Calculated properties

Experiment gives GeSe (Pnma) a formation enthalpy of -50.3 kJ/mol (298.15 K, fluorine combustion calorimetry). DFT-PBEsol gives rhombohedral GeSe a formation energy of -0.3 eV per atom.
PBE+D4 gives GaBNP (R3m) (remark: doubtful: it includes the strain energy of another functional's geometry) a formation energy of -0.5 eV per atom.
DFT-PBEsol gives GaAlSiO5 (Pc) (remark: doubtful: it includes the strain energy of another functional's geometry) a formation energy of -2.6 eV per atom.
DFT (LDA) predicts that MgCdGe2As4 (I-4) (remark: doubtful: it includes the strain energy of another functional's geometry) has a formation energy of -0.1 eV per atom.